First-principles data

## BaSrIrGa in Cm
PET-OMat-S (machine-learned potential) results
bulk modulus K: 33 GPa

## At$_{2}$Br in C2, monoclinic
rVV10 results
bulk modulus K: 15 GPa

## ordered In₀.₅Ga₀.₅AlO₃ in C2/c
DFT-PBEsol results
bulk modulus K: 116 GPa

## Pt4NiAl2Co3 in Amm2
DFT-r2SCAN results
bulk modulus K: 200 GPa

## RbK₂I₃ (rubidium potassium iodide) in Immm
DFT-PBEsol results
bulk modulus K: 12 GPa

## Ru$_{6}$Pt in R$\bar{3}$m, rhombohedral
DFT-PBEsol results
bulk modulus K: 332 GPa

## NaLi$_{4}$NBr$_{2}$ in R$\bar{3}$m, rhombohedral
DFT-PBEsol results
bulk modulus K: 34 GPa

## NbMn$_{4}$P$_{2}$ in P4$_{2}$/mnm, tetragonal
DFT-PBEsol results
bulk modulus K: 276 GPa

## Ta$_{2}$SnTe$_{6}$ in C2/m, monoclinic
r2SCAN+rVV10 results
bulk modulus K: 31 GPa

## L12 FeNi$_{3}$
MACE-MPA-0 (machine-learned potential) results
bulk modulus K: 212 GPa

## In$_{2}$Ga$_{2}$N$_{3}$As in P3m1, trigonal
DFT-PBEsol results
bulk modulus K: 116 GPa

## SrMg$_{2}$O$_{3}$ in Immm, orthorhombic
DFT-PBEsol results
bulk modulus K: 120 GPa

## BiGaTeO$_{6}$ in P312, trigonal
DFT-PBEsol results
bulk modulus K: 144 GPa

## Hf$_{6}$MnP$_{2}$ in P$\bar{6}$2m, hexagonal
MACE-MPA-0 (machine-learned potential) results
bulk modulus K: 139 GPa

## Zr$_{3}$TiNi$_{8}$ in Immm, orthorhombic
EAM (force field) results
remark: doubtful: it relaxed to a cell whose proportions differ from the given one's by over 8%
bulk modulus K: 136 GPa

## Ta$_{3}$NbNi$_{2}$Si$_{4}$ in Cm, monoclinic
MACE-MPA-0 (machine-learned potential) results
bulk modulus K: 229 GPa

## Ti$_{3}$Zn$_{2}$N in P4$_{1}$32, cubic
PET-MAD-S 1.6 (machine-learned potential) results
bulk modulus K: 156 GPa

## AgSeF$_{5}$ in Cc, monoclinic
PET-MAD-S 1.6 (machine-learned potential) results
remark: doubtful: it relaxed to a cell whose proportions differ from the given one's by over 8%
bulk modulus K: 25 GPa

## Na$_{2}$PdNiO$_{4}$ in P2/m, monoclinic
PET-OMat-S (machine-learned potential) results
bulk modulus K: 109 GPa

## Ca2MgHg3O6 in C2/m
MACE-MPA-0+D3(BJ) (machine-learned potential) results
bulk modulus K: 79 GPa

## Ba$_{3}$Pd$_{3}$Ga$_{2}$SiGe$_{6}$ in Fmm2, orthorhombic
PET-OMAD-S (machine-learned potential) results
bulk modulus K: 71 GPa

## L12 Pt$_{3}$Pb in Pm$\bar{3}$m, cubic
PET-OMat-S (machine-learned potential) results
bulk modulus K: 173 GPa

## Co$_{2}$PdNi$_{4}$ in R3m, rhombohedral
EAM (force field) results
bulk modulus K: 170 GPa

## Sc$_{5}$As$_{4}$S in I4/m, tetragonal
PET-OMat-S (machine-learned potential) results
bulk modulus K: 87 GPa

## Zn$_{6}$S$_{2}$SeTe$_{3}$ in Cm, monoclinic
PET-OMat-S (machine-learned potential) results
bulk modulus K: 50 GPa

## Y$_{5}$GeTe$_{4}$ in I4/m, tetragonal
PET-OMAD-S (machine-learned potential) results
bulk modulus K: 66 GPa

## RbHI$_{2}$ in I4/mcm, tetragonal
MACE-MPA-0 (machine-learned potential) results
bulk modulus K: 10 GPa

## ZrRhAg2 in I4/mmm
SG4 results
bulk modulus K: 162 GPa

## TiFe2Si in Fm-3m
DFT-r2SCAN results
bulk modulus K: 251 GPa

## CuInSn in R-3m
DFT-PBEsol results
bulk modulus K: 73 GPa

## TiGe$_{2}$ in P2$_{1}$/m, monoclinic
DFT-r2SCAN results
bulk modulus K: 116 GPa

## HfMoN2 in P-6m2
SevenNet-0 (machine-learned potential) results
remark: doubtful: it relaxed to a cell whose proportions differ from the given one's by over 8%
bulk modulus K: 302 GPa